DFT results

LAK on r2SCAN geometries predicts that an O atom (bonded to 1 In, 1 Ga and 1 Zn; 2.11 Å from the defect) at interstitial H (charge -1; as a hydroxyl; nearest metals Zn at 2.4 Å, Zn at 2.5 Å, Ga at 2.5 Å, Zn at 2.9 Å and Zn at 3.1 Å) in amorphous InGaZnO4 (cooled at 270 K/ps) (remark: such values missed their lab check; a learned potential made the glass; metals trap two of the electrons, and in HSE06 such forms are almost never as stable as charge +1) has a ¹⁷O C_Q of -3.50 MHz. LAK on r2SCAN geometries predicts that an O atom (bonded to 3 Ga; 2.79 Å from the defect) at interstitial H (charge -1; as H on metal; nearest metals Ga at 1.6 Å, Ga at 2.6 Å, Ga at 3.1 Å, Ga at 3.2 Å and Ga at 3.3 Å) in amorphous In-Ga-O with In:Ga = 1:5 (remark: such values missed their lab check; a learned potential made the glass; usually not the lowest form at this charge) has a ¹⁷O C_Q of 4.97 MHz. LAK on r2SCAN geometries predicts that an O atom (bonded to 2 In and 1 Ga; 3.10 Å from the defect) at interstitial H (charge -1; as H on metal; nearest metals In at 1.8 Å, Ga at 2.3 Å, Ga at 2.9 Å, In at 3.0 Å and Ga at 3.2 Å) in amorphous In-Ga-O with In:Ga = 1:1 (remark: such values missed their lab check; a learned potential made the glass; usually not the lowest form at this charge) has a ¹⁷O C_Q of 4.42 MHz. r²SCAN predicts that an O atom (bonded to 3 In; 1.81 Å from the defect) at interstitial H (charge -1; as a hydroxyl; nearest metals In at 2.6 Å, In at 2.7 Å, In at 3.0 Å, In at 3.2 Å and In at 3.2 Å) in amorphous-phase In2O3 (remark: such values missed their lab check; a learned potential made the glass; it may ionize in a larger cell; metals trap two of the electrons, and in HSE06 such forms are almost never as stable as charge +1; includes a lasting rearrangement of the glass; the sign means little, as η is near 1) has a ¹⁷O C_Q of -2.52 MHz and a η_Q of 0.97. r²SCAN predicts that an O atom (bonded to 1 In and 2 Ga; 3.27 Å from the defect) at an O vacancy (charge +2; the missing O was bonded to 1 In and 2 Ga; nearest metals Ga at 2.4 Å, In at 2.5 Å, Ga at 2.9 Å, Ga at 2.9 Å and Ga at 3.3 Å) in In-Ga-Zn oxide (amorphous, 1:4:1 metal atomic ratio) (remark: such values missed their lab check; a learned potential made the glass) has a ¹⁷O C_Q of 5.23 MHz and a η_Q of 0.47. r²SCAN predicts that an O atom (bonded to 1 In and 2 Ga at 1.85 to 2.07 Å) (the lower in coupling of 2 such) in amorphous In-Ga-O with In:Ga = 1:2 (defect-free, melt-quenched sample 1) (remark: such values missed their lab check; a learned potential made the glass) has a ¹⁷O C_Q of 4.59 MHz and a η_Q of 0.20. HSE06 on r2SCAN geometries predicts that an O atom (bonded to 4 Zn; 3.26 Å from the defect) (the higher in coupling of 2 such) at an O vacancy holding one H (charge -1; as H on metal; the missing O was bonded to 1 In and 3 Zn; nearest metals Zn at 1.5 Å, Zn at 2.0 Å, Zn at 2.1 Å, In at 2.1 Å and In at 3.5 Å) in amorphous In-Zn-O with In:Zn = 1:3 (remark: such values missed their lab check; a learned potential made the glass; it may ionize in a larger cell; metals trap two of the electrons, and in HSE06 such forms are almost never as stable as charge +1) has a ¹⁷O C_Q of 1.77 MHz.